Simulation summary

[PBE0-D3(BJ)/SMD//B3LYP-D4 with no outer waters and a literature proton hydration energy] the aqueous half-reaction [Ni(HO2)(H2O2)(O2)(H2O)3] + e⁻ ⇌ [Ni(HO2)3(H2O)3]⁻, ligand, in any protonation state: peroxide (remark: the same calculation in ωB97M-V/SMD missed its lab check; the method's mean absolute error on like measurements is 0.38 V; a ligand is largely a radical, so the oxidation state is only formal): standard reduction potential vs SHE = 0.00 V
[ωB97M-V/SMD//B3LYP-D4 with no outer waters] redox couple [TiCl(OH)3(H2O)2] + H⁺ + e⁻ ⇌ [TiCl(OH)2(H2O)3] (aq) (remark: this method missed its lab check; the method's mean absolute error on like measurements is 0.49 V): standard reduction potential vs SHE = -0.10 V
[PBE0-D3(BJ)/SMD//B3LYP-D4 with no outer waters and a literature proton hydration energy] the aqueous half-reaction [TiF3(H2O)3]⁺ + e⁻ ⇌ [TiF3(H2O)3] (remark: the same calculation in ωB97M-V/SMD missed its lab check; the method's mean absolute error on like measurements is 0.38 V): standard reduction potential vs SHE = 0.06 V
[LC-ωPBE-D3(BJ)/SMD//B3LYP-D4 with no outer waters and a literature proton hydration energy] the aqueous half-reaction [Cu(C6H4O2)2]²⁻ + e⁻ ⇌ [Cu(C6H4O2)2]³⁻, ligand, in any protonation state: catecholate (remark: the same calculation in ωB97M-V/SMD missed its lab check; the method's mean absolute error on like measurements is 0.44 V): standard reduction potential vs SHE = -1.40 V
[ωB97M-V/SMD//B3LYP-D4 with 12 explicit outer waters] aqueous reduction reaction [Ce(C5H7O2)(H2O)6]³⁺ + e⁻ ⟶ [Ce(C5H7O2)(H2O)6]²⁺, ligand, in any protonation state: acetylacetonate (remark: the method's mean absolute error on like measurements is 0.19 V): standard reduction potential vs SHE = 1.70 V
[ωB97M-V/SMD//B3LYP-D4 with no outer waters and a literature proton hydration energy] the aqueous half-reaction [Cu(NH3)3(H2O)3]³⁺ + e⁻ ⇌ [Cu(NH3)3(H2O)2]²⁺ + H2O (remark: this method missed its lab check; the method's mean absolute error on like measurements is 0.49 V): standard reduction potential vs SHE = 3.01 V
[LC-ωPBE-D3(BJ)/SMD//B3LYP-D4 with no outer waters] reduction [VO2F(OH)]⁻ + H2O + H⁺ + e⁻ = [VOF(OH)2(H2O)]⁻ in aqueous solution (remark: the same calculation in ωB97M-V/SMD missed its lab check; the method's mean absolute error on like measurements is 0.44 V): standard reduction potential vs SHE = 0.38 V
[ωB97M-V/SMD//B3LYP-D4 with 12 explicit outer waters] reduction of [MoOCl2(OH)3]²⁻ by e⁻ and H⁺ to [MoCl2(OH)4]²⁻ in water (remark: the method's mean absolute error on like measurements is 0.19 V): standard reduction potential vs SHE = 0.02 V